First-principles data

Within GGA-PBEsol, Gd2Au2GaP [P-6m2] is found to have a D(E_F) of 0.616 states/eV per atom, a spin polarization near the Fermi level of 18.87 % and a largest atomic spin magnetic moment of 6.967 μ_B.
Within GGA-PBE, MnCoSb4 [P2/m] is found to have a D(E_F) of 0.420 states/eV per atom, a spin polarization near the Fermi level of -35.00 % and a largest atomic spin magnetic moment of 2.124 μ_B.
CdCu2S4Sn [P-3m1] (at a pressure of 5 GPa) was studied in GGA-PBEsol (remark: doubtful), where its D(E_F) equals 0.549 states/eV per atom.
Nb3Si [Pm-3n] (on the lattice of Mo3Si) was studied in GGA-PBEsol, where its D(E_F) equals 1.116 states/eV per atom.
Within GGA-PBEsol, RuPd3 [P-6m2] (at 2 GPa) is found to have a D(E_F) of 1.488 states/eV per atom.
L12 InPt3 (+1.6% (111) biaxial strain) was studied in revPBE, where its D(E_F) equals 0.788 states/eV per atom and its Fermi-surface average of v_F equals 3.917 10⁵ m/s.
Within GGA-PBE, Ni2GaAs [Pmn21] (remark: doubtful) is found to have a D(E_F) of 0.406 states/eV per atom.
Within GGA-PBEsol, BaCaTiNbO6 [P4mm] (at 5 GPa) is found to have a D(E_F) of 0.202 states/eV per atom.
TaTiSi2 [Pmc21] was studied in GGA-PBEsol (remark: doubtful), where its D(E_F) equals 0.457 states/eV per atom.
IrMn6Pt [P-6m2] was studied in r²SCAN, where its D(E_F) equals 0.825 states/eV per atom.
Within GGA-PBE, SnGe [F-43m] is found to have a D(E_F) of 0.017 states/eV per atom.
CoFe2Pd [P4/mmm] was studied in r2SCAN+rVV10, where its D(E_F) equals 0.855 states/eV per atom, its spin polarization near the Fermi level equals -68.41 % and its largest atomic spin magnetic moment equals 3.008 μ_B.
Within RPBE, Co3Ta [P6_3/mmc] (at a pressure of 5 GPa) is found to have a D(E_F) of 0.780 states/eV per atom.
Within GGA-PBEsol, A15 Cr3Si is found to have a D(E_F) of 0.724 states/eV per atom.
AuS2Sb [C2/m] (at a pressure of 1 GPa) was studied in GGA-PBE, where its D(E_F) equals 0.230 states/eV per atom and its Fermi-surface average of v_F equals 7.937 10⁵ m/s.
Within r2SCAN+rVV10, TiSSe [P-3m1] is found to have a D(E_F) of 0.173 states/eV per atom.